Computed values

| formula | symmetry | theory | ΔE_mix vs. I-42m CsTl2NbTe4 and I-42m CsTl2NbSe4 [meV per atom] |
|---|---|---|---|
| CsTl2NbTe2Se2 | Fmm2 | HSE06 hybrid DFT | -13.55 |